According to HSE06, a neutral V_Al center (site 3 of 4) in ScInAl2N4 (#156) (48-atom supercell) has a theoretical gap between the highest occupied and lowest unoccupied levels of 0.569 eV, a net spin magnetisation per cell of 3 μ_B and a maximum local spin moment of 0.633 μ_B.
At the r²SCAN0 level, a neutral V_Cd center (site 1 of 2) in Cd2AlBiO6 (#146) (40-atom supercell) (remark: doubtful: the k-mesh, or the interpolation on it, may be too coarse) shows a theoretical gap between the highest occupied and lowest unoccupied levels of 0.783 eV.
According to HSE06, a neutral Cu_i center in YSO (#64) (36-atom supercell) has a theoretical gap between the highest occupied and lowest unoccupied levels of 0.000 eV.
According to PBEsol, AgInSe2 (R-3m) has a theoretical gap between the highest occupied and lowest unoccupied levels of 0.000 eV.
According to PBEsol, a Ga_Pb center in TiPdPb (#216) (1/8 substitution) has a theoretical gap between the highest occupied and lowest unoccupied levels of 0.000 eV.
At the LDA level, a Si_Te center in stannite-type Cu2HgSnTe4 (1/16 substitution) shows a theoretical gap between the highest occupied and lowest unoccupied levels of 0.000 eV.
According to HISS, a Ni_W center in scheelite-type barium tungsten oxide (#88) (1/8 substitution) has a theoretical gap between the highest occupied and lowest unoccupied levels of 2.925 eV, a net spin magnetisation per cell of 4 μ_B and a maximum local spin moment of 0.718 μ_B.
According to LDA, an Ir_V center in cubic hafnium vanadate (#205) (1/8 substitution) has a theoretical gap between the highest occupied and lowest unoccupied levels of 0.541 eV.
According to r²SCAN50, CaV2O5 (#59) has a theoretical gap between the highest occupied and lowest unoccupied levels of 7.947 eV and a maximum local spin moment of 0.830 μ_B.
At the HSE06 level, a neutral In-on-As antisite (site 3 of 8) in In5Al3As8 (Pm) (32-atom cell) shows a theoretical gap between the highest occupied and lowest unoccupied levels of 0.000 eV.
At the HSE06 level, a C_N center in Sr4N2HBr (#166) (1/8 substitution) shows a theoretical gap between the highest occupied and lowest unoccupied levels of 1.311 eV, a net spin magnetisation per cell of 1 μ_B and a maximum local spin moment of 0.639 μ_B.
At the rVV10 level, P substituting for S (site 2 of 2) in HfSn4S2Se8 (P3m1) (12.5% P) shows a theoretical gap between the highest occupied and lowest unoccupied levels of 0.000 eV.
At the HSE06 level, a N_O center (site 2 of 3) in RbSO2H (#12) (1/16 substitution) shows a theoretical gap between the highest occupied and lowest unoccupied levels of 2.181 eV, a net spin magnetisation per cell of 1 μ_B and a maximum local spin moment of 0.473 μ_B.
At the DSH level, a neutral Al_Se center (site 2 of 2) in CaAl2Se4 (#66) (28-atom supercell) shows a theoretical gap between the highest occupied and lowest unoccupied levels of 1.704 eV, a net spin magnetisation per cell of 1 μ_B and a maximum local spin moment of 0.212 μ_B.
At the revPBE0 level, a Fe_V center in vanadyl molybdate (#85) (1/4 substitution) shows a theoretical gap between the highest occupied and lowest unoccupied levels of 2.449 eV, a net spin magnetisation per cell of 7 μ_B and a maximum local spin moment of 3.886 μ_B.
According to HSE06, a neutral Si-on-V antisite in MgVSiO5 (Cc) (32-atom cell) has a theoretical gap between the highest occupied and lowest unoccupied levels of 3.010 eV, a net spin magnetisation per cell of 3 μ_B and a maximum local spin moment of 0.833 μ_B.